{"compound": "ScCsS₂", "space_group": "R3m", "system": "(112̄0) face, 13.4 Å thick film", "method": "HSE06", "theoretical lowest direct band-gap energy E_dir [eV]": 2.893}
{"compound": "Pd12GaSb3", "space_group": "P4/mmm", "system": "neutral Ga-on-Pd antisite (site 1 of 5), 32-atom cell, from the pure elements", "method": "PET-OMAD-S (machine-learned potential)", "ΔEf [eV]": -0.27}